Calculated properties

According to r2SCAN+rVV10 shifted to the HSE06 gap, C₁₄H₂₀O₃S (C2) has a refractive index extrapolated to infinite wavelength of 1.65, an electronic dielectric constant of 2.71, a real part of the complex refractive index at 589 nm of 1.67, a zero-frequency electronic birefringence Δn(0) of 0.156, a 589 nm birefringence of 0.176 and an Abbe no. of 37.
According to r2SCAN+rVV10, Ba8RhAu2 (C2/m) has a barium 5d density of states at the Fermi energy per eV per barium atom of 0.83, a rhodium 4d density of states at the Fermi energy per eV per rhodium atom of 0.11 and a gold 5d density of states at the Fermi energy per eV per gold atom of 0.025.